First-principles data

adsorbed AlCl2I on Al-terminated Al3Ti(110)
functional: rev-vdW-DF2
remark: this method missed its lab check on binding energies
harmonic free energy of adsorption at 10 Pa and 200 °C: -0.85 eV
harmonic free energy of adsorption at 10 Pa and 300 °C: -0.59 eV
harmonic free energy of adsorption at 10 Pa and 400 °C: -0.32 eV